Calculated properties

KC<sub>3</sub>O<sub>4</sub>N<sub>3</sub> in C2/m, #12 was studied in DFT-r2SCAN, where its electrons per atom (filled shells, N 2p) equals 2.4 and its band centre from the valence band top (filled shells, N 2p) equals -6.64 eV.
Within r2SCAN+rVV10, the rubidium lutetium beryllium selenide RbLuBeSe<sub>3</sub> in Cmcm, #63 is found to have a volume of 26.1 Å³ per atom.
LuOs2 in P63/mmc was studied in DFT-r2SCAN, where its mean Bader basin volume (Lu) equals 13.2 Å³ and its mean Bader basin volume (Os) equals 19.3 Å³.
Within r2SCAN+rVV10, the Sr-Pd-Bi compound SrPd<sub>2</sub>Bi in R-3m, #166 is found to have an interband ε2 (3 eV) of 7.1 and an interband ε2 (5 eV) of 5.5.
Within DFT-r2SCAN, the Ti-Au-Ga compound Ti<sub>3</sub>Au<sub>2</sub>Ga<sub>3</sub> in Immm, #71 is found to have a reflectance (450 nm) of 53 %, a reflectance (550 nm) of 53 %, a reflectance (633 nm) of 53 % and a reflectance (650 nm) of 53 %.
the sodium manganese rhodium oxide Na<sub>2</sub>Mn<sub>2</sub>RhO<sub>6</sub> in C2/m, #12 was studied in r2SCAN+U, where its magnetisation equals 0.65 T and its spin polarisation at Fermi level equals 100 %.
Within DFT-r2SCAN, iridium-193 Mössbauer spectra of MgIr<sub>3</sub>(SO<sub>4</sub>)<sub>6</sub> in R3, #146 is found to have a mean isomer shift against Ir metal of -2.52 mm/s.
Within DFT-r2SCAN, the Ti-W compound Ti<sub>4</sub>W in P2<sub>1</sub>/m, #11 is found to have a net magnetic moment of 0.00 μB per atom.
Within r2SCAN+rVV10, CaMg<sub>2</sub>At<sub>6</sub> in C2/m, #12 is found to have a mean Bader charge (Ca) of 1.47 e, a mean Bader charge (Mg) of 1.65 e and a mean Bader charge (At) of -0.79 e.
Within r2SCAN+rVV10 shifted to the HSE06 gap, Cu3TaTe3S in R3m is found to have a refractive index at long wavelengths of 2.92, an electronic permittivity of 8.51, a refractive index at 589 nm of 3.37, a birefringence at long wavelengths of 0.140, a birefringence at 589 nm of 0.209 and an onset of direct absorption at 1 per μm of 2.44 eV.
the cesium thallium scandium fluoride Cs<sub>2</sub>TlSc<sub>3</sub>F<sub>12</sub> in R-3m, #166 was studied in DFT-r2SCAN, where its energy above hull equals 13 meV/atom, its cohesive energy equals 5.20 eV/atom, its density equals 4.11 g/cm³ and its formation energy with spin-orbit coupling equals -3.744 eV/atom.
the hafnium zirconium nickel phosphide Hf<sub>2</sub>ZrNi<sub>4</sub>P<sub>4</sub> in Pm, #6 was studied in DFT-r2SCAN, where its states at Fermi level with spin-orbit coupling equals 0.18 per eV per atom and its cohesive energy with spin-orbit coupling equals 5.53 eV/atom.